First-principles data

[r2SCAN+rVV10] atomic N adsorbed on GaAs(100)-(2×2), ending in As dimers with one H each, coverage of 0.78 × 10¹⁴ cm⁻² (remark: at best metastable, as a reacted form is lower in r2SCAN+rVV10; a bond of the surface opens): shortest bond from adsorbate N to surface Ga = 1.92 Å, shortest bond from adsorbate N to surface As = 1.82 Å
[r2SCAN+rVV10] aniline adsorbed on GaN(0001), with H on three in four of the top Ga atoms, coverage 0.95 per nm², intact (remark: the slab has an unscreened polarization field; a bond of the surface opens): shortest bond from adsorbate N to surface Ga = 2.09 Å, largest change in C-N bond length on adsorption = 0.055 Å, largest change in N-H bond length on adsorption = 0.018 Å, largest change in C-C bond length on adsorption = -0.015 Å